According to r2SCAN, L12 Mn3Sb (Pm-3m) has a √⟨u²⟩ per Cartesian component for Mn at 298 K of 0.100 Å and a √⟨u²⟩ per Cartesian component for Sb at 298 K of 0.083 Å. At the r2SCAN level, HfTeO5 (C2/c) shows a √⟨u²⟩ per Cartesian component for Hf at 298 K of 0.055 Å, a √⟨u²⟩ per Cartesian component for Te at 298 K of 0.046 Å and a √⟨u²⟩ per Cartesian component for O at 298 K of 0.084 Å. According to r2SCAN, Ba<sub>5</sub>Y<sub>8</sub>Zn<sub>4</sub>O<sub>21</sub> (I4/m) has a √⟨u²⟩ per Cartesian component for Ba at 298 K of 0.084 Å, a √⟨u²⟩ per Cartesian component for Y at 298 K of 0.064 Å, a √⟨u²⟩ per Cartesian component for Zn at 298 K of 0.074 Å and a √⟨u²⟩ per Cartesian component for O at 298 K of 0.085 Å. According to r2SCAN, PbBi<sub>2</sub>Nb<sub>2</sub>O<sub>9</sub> (Cmc2<sub>1</sub>) has a √⟨u²⟩ per Cartesian component for Pb at 298 K of 0.100 Å, a √⟨u²⟩ per Cartesian component for Bi at 298 K of 0.098 Å, a √⟨u²⟩ per Cartesian component for Nb at 298 K of 0.069 Å and a √⟨u²⟩ per Cartesian component for O at 298 K of 0.099 Å. At the r2SCAN+U level, hexagonal TlNiF<sub>3</sub> (P6<sub>3</sub>/mmc) shows a √⟨u²⟩ per Cartesian component for Tl at 298 K of 0.126 Å, a √⟨u²⟩ per Cartesian component for Ni at 298 K of 0.080 Å and a √⟨u²⟩ per Cartesian component for F at 298 K of 0.115 Å. At the r2SCAN level, CaPtGeO<sub>6</sub> (P-31c) shows a √⟨u²⟩ per Cartesian component for Ca at 298 K of 0.083 Å, a √⟨u²⟩ per Cartesian component for Pt at 298 K of 0.060 Å, a √⟨u²⟩ per Cartesian component for Ge at 298 K of 0.070 Å and a √⟨u²⟩ per Cartesian component for O at 298 K of 0.083 Å. According to r2SCAN+rVV10, Li<sub>2</sub>BeSiTe<sub>4</sub> (I-4) has a √⟨u²⟩ per Cartesian component for Li at 298 K of 0.165 Å, a √⟨u²⟩ per Cartesian component for Be at 298 K of 0.127 Å, a √⟨u²⟩ per Cartesian component for Si at 298 K of 0.110 Å and a √⟨u²⟩ per Cartesian component for Te at 298 K of 0.121 Å. At the r2SCAN level, LiNO3 (R-3c, No. 167) shows a √⟨u²⟩ per Cartesian component for Li at 298 K of 0.133 Å, a √⟨u²⟩ per Cartesian component for N at 298 K of 0.092 Å and a √⟨u²⟩ per Cartesian component for O at 298 K of 0.110 Å. At the r2SCAN level, AgB<sub>3</sub>O<sub>5</sub> (Pna2<sub>1</sub>) shows a √⟨u²⟩ per Cartesian component for Ag at 298 K of 0.108 Å, a √⟨u²⟩ per Cartesian component for B at 298 K of 0.069 Å and a √⟨u²⟩ per Cartesian component for O at 298 K of 0.076 Å. At the r2SCAN level, Na4WO5 (P-1) shows a √⟨u²⟩ per Cartesian component for Na at 298 K of 0.114 Å, a √⟨u²⟩ per Cartesian component for W at 298 K of 0.072 Å and a √⟨u²⟩ per Cartesian component for O at 298 K of 0.084 Å. According to r2SCAN+U, MnTe<sub>6</sub>O<sub>13</sub> (R-3) has a √⟨u²⟩ per Cartesian component for Mn at 298 K of 0.089 Å, a √⟨u²⟩ per Cartesian component for Te at 298 K of 0.092 Å and a √⟨u²⟩ per Cartesian component for O at 298 K of 0.112 Å. At the r2SCAN level, Sc<sub>2</sub>CuAl<sub>3</sub> (R-3m) shows a √⟨u²⟩ per Cartesian component for Sc at 298 K of 0.077 Å, a √⟨u²⟩ per Cartesian component for Cu at 298 K of 0.089 Å and a √⟨u²⟩ per Cartesian component for Al at 298 K of 0.077 Å. According to r2SCAN+U, BiNiSbO<sub>6</sub> (P4<sub>2</sub>nm) has a √⟨u²⟩ per Cartesian component for Bi at 298 K of 0.057 Å, a √⟨u²⟩ per Cartesian component for Ni at 298 K of 0.065 Å, a √⟨u²⟩ per Cartesian component for Sb at 298 K of 0.055 Å and a √⟨u²⟩ per Cartesian component for O at 298 K of 0.081 Å. At the r2SCAN level, SrZn5 (P6/mmm) shows a √⟨u²⟩ per Cartesian component for Sr at 298 K of 0.096 Å and a √⟨u²⟩ per Cartesian component for Zn at 298 K of 0.108 Å. According to r2SCAN, MnCo<sub>2</sub>Al<sub>3</sub> (P4/mmm) has a √⟨u²⟩ per Cartesian component for Mn at 298 K of 0.064 Å, a √⟨u²⟩ per Cartesian component for Co at 298 K of 0.061 Å and a √⟨u²⟩ per Cartesian component for Al at 298 K of 0.065 Å. At the r2SCAN level, LiErGe (P-62m) shows a √⟨u²⟩ per Cartesian component for Li at 298 K of 0.109 Å, a √⟨u²⟩ per Cartesian component for Er at 298 K of 0.081 Å and a √⟨u²⟩ per Cartesian component for Ge at 298 K of 0.081 Å. At the r2SCAN level, YPS (Pnma) shows a √⟨u²⟩ per Cartesian component for Y at 298 K of 0.074 Å, a √⟨u²⟩ per Cartesian component for P at 298 K of 0.083 Å and a √⟨u²⟩ per Cartesian component for S at 298 K of 0.075 Å. According to r2SCAN+rVV10, Fe(H2PO2)3 (R-3) has a √⟨u²⟩ per Cartesian component for Fe at 298 K of 0.103 Å, a √⟨u²⟩ per Cartesian component for H at 298 K of 0.179 Å, a √⟨u²⟩ per Cartesian component for P at 298 K of 0.104 Å and a √⟨u²⟩ per Cartesian component for O at 298 K of 0.127 Å. At the r2SCAN level, Cd<sub>4</sub>Be<sub>3</sub>Si<sub>3</sub>O<sub>12</sub>Se (P-43n) shows a √⟨u²⟩ per Cartesian component for Cd at 298 K of 0.093 Å, a √⟨u²⟩ per Cartesian component for Be at 298 K of 0.080 Å, a √⟨u²⟩ per Cartesian component for Si at 298 K of 0.068 Å, a √⟨u²⟩ per Cartesian component for O at 298 K of 0.090 Å and a √⟨u²⟩ per Cartesian component for Se at 298 K of 0.094 Å. At the r2SCAN+U level, MnInGaF<sub>6</sub> (P312) shows a √⟨u²⟩ per Cartesian component for Mn at 298 K of 0.146 Å, a √⟨u²⟩ per Cartesian component for In at 298 K of 0.187 Å, a √⟨u²⟩ per Cartesian component for Ga at 298 K of 0.137 Å and a √⟨u²⟩ per Cartesian component for F at 298 K of 0.174 Å. At the r2SCAN level, Y2Pt2O7 (Fd-3m) shows a √⟨u²⟩ per Cartesian component for Y at 298 K of 0.065 Å, a √⟨u²⟩ per Cartesian component for Pt at 298 K of 0.046 Å and a √⟨u²⟩ per Cartesian component for O at 298 K of 0.067 Å. According to r2SCAN+rVV10, BaSr<sub>2</sub>CaSb<sub>2</sub>O (I4mm) has a √⟨u²⟩ per Cartesian component for Ba at 298 K of 0.108 Å, a √⟨u²⟩ per Cartesian component for Sr at 298 K of 0.100 Å, a √⟨u²⟩ per Cartesian component for Ca at 298 K of 0.127 Å, a √⟨u²⟩ per Cartesian component for Sb at 298 K of 0.101 Å and a √⟨u²⟩ per Cartesian component for O at 298 K of 0.102 Å. At the r2SCAN level, Ta2N (P-31m) shows a √⟨u²⟩ per Cartesian component for Ta at 298 K of 0.050 Å and a √⟨u²⟩ per Cartesian component for N at 298 K of 0.057 Å. According to r2SCAN+rVV10, Ga<sub>2</sub>TeS<sub>4</sub> (I4/m) has a √⟨u²⟩ per Cartesian component for Ga at 298 K of 0.102 Å, a √⟨u²⟩ per Cartesian component for Te at 298 K of 0.104 Å and a √⟨u²⟩ per Cartesian component for S at 298 K of 0.102 Å.